First-principles data

Q: What does BSE on r²SCAN give for monoclinic BeGeAsP (space group Cc, No. 9)?
A: The linear dichroism of the P K edge is 0.36 Mb and the depth of the P K edge's first peak under the conduction band by the Bethe-Salpeter equation is -0.1 eV.